Simulation summary

Q: What does r²SCAN give for Ba$_{2}$Ho(BO$_{3}$)$_{2}$Cl (P2$_{1}$/m) (remark: 4f levels left out)?
A: The energy above the ground-state hull is 0.0 meV/atom and the mass per unit volume is 5.17 g/cm3.